Simulation summary

Formula  System  Functional  Remark  Result
reaction Cu(Cp)* + H* → Cu* + CpH* on Cu(111)  -  harmonic transition-state theory on r2SCAN+rVV10//rev-vdW-DF2  the same calculation in rev-vdW-DF2 missed its lab check on barriers; only an estimate, as no saddle converged  log10 of the forward reaction rate per site in s⁻¹ at unit coverages and 200 °C -0.9; log10 of the forward reaction rate per site in s⁻¹ at unit coverages and 300 °C 1.6; log10 of the forward reaction rate per site in s⁻¹ at unit coverages and 400 °C 3.4; log10 kb (s⁻¹ per site, unit coverages) at 300 °C 8.9
CH3C(CH2)(CH3)NH2(a) → CH3C(CH)(CH3)NH2(a) + H(a) on the Rh(111) facet  -  harmonic transition-state theory on rev-vdW-DF2  this method missed its lab check on barriers  200 °C forward rate constant, log10(k/s⁻¹) 10.4; 300 °C forward rate constant, log10(k/s⁻¹) 10.8; 400 °C forward rate constant, log10(k/s⁻¹) 11.2; log10 kb (s⁻¹ per site, unit coverages) at 300 °C 7.5
SiFCH3* dissociation into CH3* and SiF* on the Ni/Si-terminated NiSi(111) surface  -  harmonic transition-state theory on RPBE//rev-vdW-DF2  -  200 °C forward rate constant, log10(k/s⁻¹) 0.0; 300 °C forward rate constant, log10(k/s⁻¹) 2.1; 400 °C forward rate constant, log10(k/s⁻¹) 3.6; log10 kb (s⁻¹ per site, unit coverages) at 300 °C -3.2
Ni(CH3N(CH3)CH2C(CH3)O)* → Ni* + CH3N(CH3)CH2C(CH3)O* over the Al/Ni-terminated NiAl (110) surface  -  harmonic transition-state theory on r2SCAN+rVV10//rev-vdW-DF2  the same calculation in rev-vdW-DF2 missed its lab check on barriers  200 °C forward rate constant, log10(k/s⁻¹) 0.2; 300 °C forward rate constant, log10(k/s⁻¹) 2.2; 400 °C forward rate constant, log10(k/s⁻¹) 3.6; log10 kb (s⁻¹ per site, unit coverages) at 300 °C 7.1
AlH3Cl(a) → AlH2Cl(a) + H(a) on the Ru(0001) facet  -  harmonic transition-state theory on rev-vdW-DF2  this method missed its lab check on barriers  200 °C forward rate constant, log10(k/s⁻¹) 13.0; 300 °C forward rate constant, log10(k/s⁻¹) 13.1; 400 °C forward rate constant, log10(k/s⁻¹) 13.1; log10 kb (s⁻¹ per site, unit coverages) at 300 °C 12.8
MoCl4* → MoCl3* + Cl* on Mo(110) precovered with 10.7 Si/nm²  1.12 nm² of surface per periodic cell  harmonic transition-state theory on rev-vdW-DF2  this method missed its lab check on clean surfaces' barriers; may be too fast, as any rise to the separated fragments isn't counted  200 °C forward rate constant, log10(k/s⁻¹) 11.6; 300 °C forward rate constant, log10(k/s⁻¹) 11.8; 400 °C forward rate constant, log10(k/s⁻¹) 11.9; log10 of the reactive uptake coefficient per gas-surface collision at T = 300 °C 0.0
reaction CHC* → CH* + C* on Co/Si-terminated CoSi(100) precovered with 12.8 Si per nm²  1.17 nm² of surface per periodic cell  harmonic transition-state theory on RPBE//rev-vdW-DF2  the barrier may be too high, as the path starts above the reactants' lowest state  200 °C forward rate constant, log10(k/s⁻¹) 1.2; 300 °C forward rate constant, log10(k/s⁻¹) 3.4; 400 °C forward rate constant, log10(k/s⁻¹) 4.9
Al(N(CH3)2)3Cl* → Al(N(CH3)2)2Cl* + N(CH3)2* on the Al-terminated Al3Ta(110) surface  -  harmonic transition-state theory on RPBE//rev-vdW-DF2  the barrier may be too low, as DFT didn't follow the whole path  200 °C forward rate constant, log10(k/s⁻¹) 10.3; 300 °C forward rate constant, log10(k/s⁻¹) 10.7; 400 °C forward rate constant, log10(k/s⁻¹) 11.1; log10 kb (s⁻¹ per site, unit coverages) at 300 °C -0.8
CH3O* → CH3* + O* step on the Si-terminated IrSi(011) slab (axes b < a < c)  -  harmonic transition-state theory on RPBE//rev-vdW-DF2  -  200 °C forward rate constant, log10(k/s⁻¹) -12.4; 300 °C forward rate constant, log10(k/s⁻¹) -8.1; 400 °C forward rate constant, log10(k/s⁻¹) -5.1; log10 kb (s⁻¹ per site, unit coverages) at 300 °C -6.8
the reaction Al(CH3CH(CH2)CH3)3Cl* + Ir(CO)3* → Al(CH3CH(CH2)CH3)2Cl* + Ir(CH3CH(CH2)CH3)(CO)3* on Al/Ir-terminated IrAl(110)  -  harmonic transition-state theory on optB88-vdW//rev-vdW-DF2  the same calculation in rev-vdW-DF2 missed its lab check on barriers; a bond is so stretched that an adsorbate may be little more than its pieces; the barrier may be far too high, as the path may not begin at the reactant's lowest pose; the path may not begin at the reactant's pose  log10 of the forward reaction rate per site in s⁻¹ at unit coverages and 200 °C -1.5; log10 of the forward reaction rate per site in s⁻¹ at unit coverages and 300 °C 0.8; log10 of the forward reaction rate per site in s⁻¹ at unit coverages and 400 °C 2.4
SiH3SiH2SiH2(ads) → SiH2SiH2(ads) + SiH3(ads) on NbSi2(10-12) with Si termination  -  harmonic transition-state theory on RPBE//rev-vdW-DF2  -  200 °C forward rate constant, log10(k/s⁻¹) 10.2; 300 °C forward rate constant, log10(k/s⁻¹) 10.6; 400 °C forward rate constant, log10(k/s⁻¹) 10.9
the reaction cyclo[C(CH2CH3)(SiCl3)CHCHCHCH]* → cyclo[C(CH2CH3)(SiCl2)CHCHCHCH]* + Cl* on Ru/Si-terminated CsCl-type RuSi(110)  -  harmonic transition-state theory on rev-vdW-DF2  this method missed its lab check on barriers  200 °C forward rate constant, log10(k/s⁻¹) 5.7; 300 °C forward rate constant, log10(k/s⁻¹) 6.7; 400 °C forward rate constant, log10(k/s⁻¹) 7.4; log10 kb (s⁻¹ per site, unit coverages) at 300 °C -3.1; log10 of the reactive uptake coefficient per gas-surface collision at T = 300 °C -4.2